Calculated properties

Crystal, Case, Theory, Remark, Result
Mo at the Cu(111)/Ru(0001) coincidence interface, "solute coverage 1 atom per 0.72 nm², 13:12 coincidence cell, 16.1° rotation, Ru strained -2.7% and -2.7%", DFT-PBEsol, "the same calculation in r2SCAN missed its lab check; an idealized interface, with no sites tried inside the Ru; the conductor would break within itself first", "Rice-Wang embrittlement energy per solute atom, signed negative for embrittlers and positive for cohesion enhancers, solute ending up on the Ru fracture surface 0.76 eV"
La solute at the Σ9(114)[1-10] STGB in bcc Mo, solute concentration at the boundary of 1 atom/0.84 nm², DFT-r2SCAN, only its sign was checked against measurements, "effect of solute on work of separation, per solute atom, Rice-Wang (positive = cohesion-enhancing, negative = embrittling), without solute rearrangement to other surface sites -1.92 eV; change in ideal work of separation per area, solute remaining where cleavage leaves it -0.37 J/m^2"
W at the Σ11 (332)[1-10] symmetric tilt grain boundary in fcc Cu, one solute atom per 1.20 nm², DFT-r2SCAN, only its sign was checked against measurements, "effect of solute on work of separation, per solute atom, Rice-Wang (positive = cohesion-enhancing, negative = embrittling), without solute rearrangement to other surface sites 0.76 eV; change in ideal work of separation per area, solute remaining where cleavage leaves it 0.10 J/m^2"
Cu-doped Σ3 (111)[1-10] symmetric tilt grain boundary in bcc Ta, solute concentration at the boundary of 1 atom/0.76 nm², RPBE, only its sign in r2SCAN was checked against measurements, "effect of solute on work of separation, per solute atom, Rice-Wang (positive = cohesion-enhancing, negative = embrittling), without solute rearrangement to other surface sites 0.22 eV"
Ti at the coincidence interface of Mo(110) with Ti(0001), "one solute atom per 1.05 nm², matched at 15:14 surface cells, rotated by 0.4°, Ti strained by 1.4% and -0.6%", DFT-r2SCAN, "this method missed its lab check; an idealized interface, with no sites tried inside the Ti; the partner has distorted; a lower, rearranged form isn't counted; the host has moments that may be an artifact", "Rice-Wang embrittlement energy per solute atom, signed negative for embrittlers and positive for cohesion enhancers, solute ending up on the Mo fracture surface -0.26 eV; change in work of separation per unit area (solute on the Mo fracture surface) -0.04 J/m^2"
Rh (fcc) sigma-9 (114)[1-10] symmetric tilt boundary containing Sn, solute concentration at the boundary of 1 atom/1.23 nm², RPBE, only its sign in r2SCAN was checked against measurements; the fracture surfaces are metastable, "effect of solute on work of separation, per solute atom, Rice-Wang (positive = cohesion-enhancing, negative = embrittling), without solute rearrangement to other surface sites -0.23 eV"
Hf at the Mo(001)/TiN(001) coincidence interface, "one impurity atom per 0.79 nm², near-coincidence match of 8:9 surface cells, in-plane rotation 45°, misfit accommodated by straining TiN -0.7% and -0.7%", DFT-r2SCAN, "this method missed its lab check; an idealized interface, with no sites tried inside the TiN", "Rice-Wang embrittlement energy per solute atom, signed negative for embrittlers and positive for cohesion enhancers, solute ending up on the TiN fracture surface 4.54 eV; shift in the work of separation per unit interface area due to segregation, for cleavage leaving the solute on TiN 0.92 J/m^2"
Mn at the Cu(111)/B1-TaN(111) CSL interface (Ta termination), "one impurity atom per 0.72 nm², near-coincidence match of 13:9 surface cells, in-plane rotation 13.9°, misfit accommodated by straining TaN -2.3% and -2.3%", DFT-r2SCAN, "this method missed its lab check; an idealized interface, with no sites tried inside the TaN; the partner has distorted; the conductor would break within itself first", "Rice-Wang embrittlement energy per solute atom, signed negative for embrittlers and positive for cohesion enhancers, solute ending up on the TaN fracture surface 0.00 eV; shift in the work of separation per unit interface area due to segregation, for cleavage leaving the solute on TaN 0.00 J/m^2"
Ge at the Σ7 (0001) twist grain boundary in hcp Ru, one solute atom per 1.33 nm², DFT-PBEsol, only its sign in r2SCAN was checked against measurements, "change in ideal work of separation per segregant atom, Rice-Wang thermodynamic model, segregant at its most favourable site on either fracture surface (negative if embrittling) -1.00 eV"
Ni in place of Al at the Al3Sc(111)/2L graphene coincidence interface, "area per solute 0.87 nm², commensurate at 3:16 surface cells, twist angle of 30°, in-plane strains of 1.8% and 1.8% in the graphene", RPBE+D4, "the same calculation in r2SCAN missed its lab check; an idealized interface, with no sites tried inside the graphene", "Rice-Wang embrittlement energy per solute atom, signed negative for embrittlers and positive for cohesion enhancers, solute ending up on the Al3Sc fracture surface 0.00 eV"